DFT results

Calculations on Co2PdPtNi5 in P-1 (P-1 ordering, 100% unlike pairs) with EAM (force field) yield a bulk modulus B of 188 GPa.
Experiment gives ZnGeP2 (chalcopyrite, I-42d) a band gap of 2.2 eV (0 K, direct). Calculations on ZnGeP2 in Pmm2 with sX-LDA yield a calculated energy band gap of 0.56 eV.